Calculated properties

When a tetragonal copper gallium sulfide (110)/tetragonal Si3Ge (112) [diamond structure (110)] junction is calculated with HSE (remark: not checked against measurements), the valence-band edge of CuGaS2 above that of Si3Ge is -0.90 eV and the conduction-band edge of CuGaS2 above that of Si3Ge is 0.45 eV.

When a monoclinic Y2MoO6 (010)/hexagonal aluminum nitride (11-20) junction is calculated with r2SCAN+rVV10 with HSE06 band edges, the valence-band edge of Y2MoO6 above that of AlN is -0.42 eV and the conduction-band edge of Y2MoO6 above that of AlN is -2.74 eV.

When a chalcopyrite magnesium germanium phosphide (110)/tetragonal silver aluminum selenide (110) junction is calculated with r2SCAN+rVV10 (remark: not checked against measurements), the valence-band edge of MgGeP2 above that of AgAlSe2 is 0.12 eV and the conduction-band edge of MgGeP2 above that of AgAlSe2 is 0.03 eV.

When an antifluorite potassium telluride (111)/monoclinic lutetium niobate (110) junction is calculated with r2SCAN+rVV10 with HSE06 band edges, the valence-band edge of K2Te above that of LuNbO4 is 1.41 eV and the conduction-band edge of K2Te above that of LuNbO4 is -1.01 eV.

When a cubic cadmium selenide (110)/tetragonal InGaAs2 (112) [zincblende (110)] junction, coincidence cell 2 is calculated with r2SCAN+rVV10 (remark: not checked against measurements), the valence-band edge of CdSe above that of InGaAs2 is -0.85 eV and the conduction-band edge of CdSe above that of InGaAs2 is -0.16 eV.

When an orthorhombic silicon disulfide (100)/trigonal SrMg2N2 (0001) junction is calculated with r2SCAN+rVV10 with HSE06 band edges, the valence-band edge of SiS2 above that of SrMg2N2 is -2.85 eV and the conduction-band edge of SiS2 above that of SrMg2N2 is -1.92 eV.

When a tetragonal cadmium germanium arsenide (100)/tetragonal AlInAs2 (001) [zincblende (100)] junction, coincidence cell 4 is calculated with HSE (remark: not checked against measurements), the valence-band edge of CdGeAs2 above that of AlInAs2 is 0.22 eV and the conduction-band edge of CdGeAs2 above that of AlInAs2 is -0.74 eV.

When a cubic YAG (100)/orthorhombic silicon diselenide (010) junction is calculated with r2SCAN+rVV10 with HSE06 band edges, the valence-band edge of Y3Al5O12 above that of SiSe2 is -1.02 eV and the conduction-band edge of Y3Al5O12 above that of SiSe2 is 2.57 eV.

When a tetragonal tellurium dioxide (110)/trigonal Ag2BaS2 (0001) junction is calculated with r2SCAN+rVV10 with HSE06 band edges, the valence-band edge of TeO2 above that of Ag2BaS2 is -0.88 eV and the conduction-band edge of TeO2 above that of Ag2BaS2 is 1.26 eV.

We ran r2SCAN+rVV10 with HSE06 band edges on a cubic calcium fluoride (110)/trigonal strontium metaantimonate (11-20) junction and found that its valence-band edge of CaF2 above that of SrSb2O6 is -1.89 eV and its conduction-band edge of CaF2 above that of SrSb2O6 is 2.74 eV.

We ran r2SCAN+rVV10 with HSE06 band edges on a cubic calcium fluoride (111)/monoclinic lanthanum niobate (22-1) junction and found that its valence-band edge of CaF2 above that of LaNbO4 is -2.44 eV and its conduction-band edge of CaF2 above that of LaNbO4 is 1.79 eV.

We ran r2SCAN+rVV10 with HSE06 band edges on a cubic boron arsenide (110)/trirutile zinc antimonate (101) junction and found that its valence-band edge of BAs above that of ZnSb2O6 is 2.71 eV and its conduction-band edge of BAs above that of ZnSb2O6 is 1.65 eV.

When a rhombohedral IGZO (11-20)/cubic argon (111) junction is calculated with r2SCAN+rVV10 with HSE06 band edges, the valence-band edge of InGaZnO4 above that of Ar is 3.99 eV and the conduction-band edge of InGaZnO4 above that of Ar is -3.43 eV.

We ran r2SCAN+rVV10 with HSE06 band edges on Pa-3 MgTe2(110) on Pnma ScAlO3(100) and found that its valence-band edge of MgTe2 above that of ScAlO3 is 3.81 eV and its conduction-band edge of MgTe2 above that of ScAlO3 is -0.98 eV.

We ran r2SCAN+rVV10 with HSE06 band edges on a tetragonal Cs2HgO2 (110)/orthorhombic ScAlN2 (100) [wurtzite (11-20)] junction and found that its valence-band edge of Cs2HgO2 above that of ScAlN2 is -1.26 eV and its conduction-band edge of Cs2HgO2 above that of ScAlN2 is -2.06 eV.

When P4/nbm BaAl2Te4(100) on P-62m CaAgP(10-10) is calculated with r2SCAN+rVV10 with HSE06 band edges, the valence-band edge of BaAl2Te4 above that of CaAgP is -1.47 eV and the conduction-band edge of BaAl2Te4 above that of CaAgP is 0.40 eV.

We ran r2SCAN+rVV10 with dielectric-dependent hybrid r2SCAN band edges on a tetragonal silver gallium sulfide (103)/tetragonal copper gallium diselenide (103) junction, coincidence cell 2 (remark: not checked against measurements) and found that its valence-band edge of AgGaS2 above that of CuGaSe2 is -1.04 eV and its conduction-band edge of AgGaS2 above that of CuGaSe2 is 0.30 eV.

When P-4m2 InGaP2(001) [zincblende (100)] on F-43m AlAs(100), fit 2 is calculated with HSE (remark: not checked against measurements), the valence-band edge of InGaP2 above that of AlAs is 0.15 eV and the conduction-band edge of InGaP2 above that of AlAs is -0.03 eV.

We ran r2SCAN+rVV10 with HSE06 band edges on a monoclinic bismuth dioxide (100)/hexagonal molybdenum diselenide (0001) junction and found that its valence-band edge of BiO2 above that of MoSe2 is -0.89 eV and its conduction-band edge of BiO2 above that of MoSe2 is 0.02 eV.

When a hexagonal molybdenum ditelluride (0001)/trigonal CaZn2P2 (0001) junction is calculated with r2SCAN+rVV10 with HSE06 band edges, the valence-band edge of MoTe2 above that of CaZn2P2 is -0.57 eV and the conduction-band edge of MoTe2 above that of CaZn2P2 is -0.86 eV.

We ran r2SCAN+rVV10 with HSE06 band edges on a rock-salt lithium fluoride (100)/cubic gallium phosphide (100) junction and found that its valence-band edge of LiF above that of GaP is -5.47 eV and its conduction-band edge of LiF above that of GaP is 4.17 eV.

We ran r2SCAN+rVV10 with HSE06 band edges on Pna21 BeSiN2(100) on P21 Te2O5(10-1) and found that its valence-band edge of BeSiN2 above that of Te2O5 is 0.72 eV and its conduction-band edge of BeSiN2 above that of Te2O5 is 3.89 eV.

We ran HSE on a chalcopyrite magnesium germanium arsenide (100)/chalcopyrite magnesium germanium phosphide (001) junction, coincidence cell 4 (remark: not checked against measurements) and found that its valence-band edge of MgGeAs2 above that of MgGeP2 is 0.29 eV and its conduction-band edge of MgGeAs2 above that of MgGeP2 is -0.27 eV.

When I4/mmm Ba4Sb2O(001) on P-4m2 AlInAs2(001) [zincblende (100)] is calculated with r2SCAN+rVV10 with HSE06 band edges, the valence-band edge of Ba4Sb2O above that of AlInAs2 is 0.41 eV and the conduction-band edge of Ba4Sb2O above that of AlInAs2 is -0.03 eV.